| Compound | Space group | Case | Functional | Remark | Result |
|---|---|---|---|---|---|
| ScTaO2 | Pnnm, #58 | - | PBE | - | electronic DOS in a window of about ±0.2 eV centered on the Fermi energy 0.302 states/eV per atom |
| CoNi3Al4 | P4/mmm | +1.5% biaxial strain in the (001) plane | PBEsol | - | electronic DOS in a window of about ±0.2 eV centered on the Fermi energy 0.614 states/eV per atom; strain energy 3.000 meV atom⁻¹; direction-averaged in-plane stress σip (positive for tension) 2.725 GPa |
| SiSn | Pm-3m | - | optB88-vdW | - | electronic DOS in a window of about ±0.2 eV centered on the Fermi energy 0.582 states/eV per atom; average vF 13.20 10⁵ m/s; energy relative to the R-3m phase 363.7 meV atom⁻¹ |
| B2 HfIr | - | - | rVV10 | doubtful | electronic DOS in a window of about ±0.2 eV centered on the Fermi energy 1.020 states/eV per atom; average vF 4.977 10⁵ m/s |
| B27 TiSi | - | +3.6% biaxial strain parallel to (001) | r2SCAN | doubtful | electronic DOS in a window of about ±0.2 eV centered on the Fermi energy 0.296 states/eV per atom |
| PdFePt2Ni4 | Pmmm, #47 | - | PBEsol | - | electronic DOS in a window of about ±0.2 eV centered on the Fermi energy 1.096 states/eV per atom; electron spin polarization in an energy window around EF -44.88 %; maximum atom-resolved spin moment 2.886 Bohr magnetons |
| ordered In0.5Ga0.5 | C2/m, #12 | - | PBE | - | electronic DOS in a window of about ±0.2 eV centered on the Fermi energy 0.398 states/eV per atom; average vF 13.77 10⁵ m/s |
| Ta2W2MoN5 | P3m1, #156 | (0001)-plane biaxial strain: +2.4%, cell clamped out of plane | PBE | doubtful: the k-mesh, or the interpolation on it, may be too coarse | electronic DOS in a window of about ±0.2 eV centered on the Fermi energy 0.424 states/eV per atom |